With LDA, we obtain for ordered Cs0.5Rb0.5VN2 [#216] (remark: doubtful: it includes the strain energy of another functional's geometry) an E_mix (ref. RbVN2 and CsVN2, both I-42d) of 3.757 meV per atom.